compound  symmetry  theory  states at the Fermi level per eV per atom of its element (La 5d)  states at the Fermi level per eV per atom of its element (La 4f)  states at the Fermi level per eV per atom of its element (Fe 3d)  states at the Fermi level per eV per atom of its element (Al 3p)
LaFe9Al4  I4/mcm  DFT-r2SCAN  0.69  0.097  0.62  0.35